First-principles data

With HSE06 ΔSCF, we obtain for an O atom (bonded to 2 Si at 1.65 to 1.66 Å with an angle of 137°; 2.9 Å from the defect's centre; 0.4 Å into the Si from the interface) at a Si vacancy (charge +1; spin moment 1 μB; 2.1 Å into the Si from the interface) in a stack of SiO2 on Si(001) under 1.5% biaxial compression (remark: atoms' shifts narrowly missed their lab check; one small model of the interface; the mean of any spin-split line) an O 1s CLS vs. the same atom with the defect absent of 0.33 eV.
Calculations on an O atom (bonded to H and C, and to Y of the surface) of intact adsorbed HCOOH on clean bixbyite Y₂O₃(111) surface (adsorbed at a surface density of 0.52 × 10¹⁴ per cm²) with r2SCAN ΔSCF on r2SCAN+rVV10 geometries (remark: not checked against measurements; at best metastable, as a reacted form is lower) yield a BE(O 1s) − BE(O 1s of O bonded to H and C in gaseous HCOOH) of -3.34 eV, an O 1s initial-state CLS relative to the O bonded to H and C in the free HCOOH molecule of -1.39 eV and a ΔEFS(O 1s) relative to O bonded to H and C in gas-phase HCOOH of -1.95 eV.
With HSE06 ΔSCF on r2SCAN geometries, we obtain for an O atom (neighbours Ga at 1.85 Å (which has 4 O), Ga at 1.86 Å (5 O), Zn at 2.00 Å (4 O); 1.65 Å from the defect) at an O vacancy (charge +2; the missing O was bonded to 2 Ga and 1 Zn; nearest metals Zn at 1.8 Å, Ga at 2.0 Å, Ga at 2.4 Å, Ga at 3.0 Å and Zn at 3.2 Å) in amorphous Ga-Zn mixed oxide with a molar Ga-to-Zn ratio of 1:1 (remark: not checked against measurements; a learned potential made the glass; without the cell's charged background, about 0.2 eV higher per unit of positive charge) an oxygen 1s core-level binding energy minus its mean value in the film without defects of 0.34 eV.
Calculations on an O atom (bonded to 4 Hf at 2.15 to 2.27 Å; 2.5 Å from the defect's centre; 1.3 Å into the amorphous HfO2 from the SiO2/HfO2 interface nearest the channel's upper face) at an O vacancy (charge 0; 1.0 Å into the amorphous SiO2 from the SiO2/HfO2 interface nearest the channel's upper face) in a stack of HfO₂ on SiO₂/Si(110) with r2SCAN ΔSCF on HSE06 geometries (remark: atoms' shifts narrowly missed their lab check; one small model of the interface; includes this model's interface dipole) yield an O 1s core-electron binding energy (CEBE) minus its mean inside the amorphous SiO₂ on the channel's top face without the defect of -1.19 eV.
With HSE06 ΔSCF on r2SCAN geometries, we obtain for the C_Al-Zr_Al complex in alpha-alumina (charge +2, atom: O with 1 C at 1.30 Å and 1 Al at 2.01 Å, 1.3 Å from the defect) (remark: such values missed their lab check) an O 1s core-level shift relative to the perfect crystal of 3.15 eV.
Calculations on the Si_La-Hᵢ complex in hexagonal lanthanum oxide (space group P-3m1) (charge 0, atom: O with 5 La at 2.40 to 2.83 Å, 3.7 Å from the defect) with r2SCAN ΔSCF (remark: such values missed their lab check) yield an O 1s BE shift referenced to the same crystallographic site in the pristine host of -0.28 eV, an O 1s XPS chemical shift vs. the mean of all oxygen sites in the defect-free crystal of -0.54 eV, an initial-state O 1s binding-energy shift with respect to the corresponding site in the pristine crystal of -0.35 eV and a final-state term of the O 1s CLS (referenced to the equivalent site in the defect-free bulk) of 0.07 eV.
Calculations on an O atom (in O2; bonded to O, and to Si of the surface) of reacted O2 (split into O (on N) and O (on Si)) on amorphous Si3N4 with 4.3 F and 4.3 NH per nm² (coverage 0.86 per nm²) with PBEsol ΔSCF on r2SCAN+rVV10 geometries (remark: not checked against measurements; one small patch, and a learned potential made the glass; the surface is metastable, as it has a lower form; other products may be lower; less sure, as electrons probably drifted into a level that the hole pulls down) yield a XPS chemical shift of O 1s vs. O bonded to 2 H in H₂O(g) of -3.62 eV.
With HSE06 ΔSCF on HSE06+D3(BJ) geometries, we obtain for an O atom (bonded to 3 Hf at 2.07 to 2.24 Å; 0.0 Å from the defect's centre; 1.5 Å into the amorphous HfO2 from the interface) at an O dangling bond (backed by three Hf) (charge -1; 1.5 Å into the amorphous HfO2 from the interface) in a stack of amorphous HfO2 on monolayer MoS2 (remark: atoms' shifts narrowly missed their lab check; one small model of the interface) an O 1s CLS vs. the same atom with the defect absent of -2.46 eV.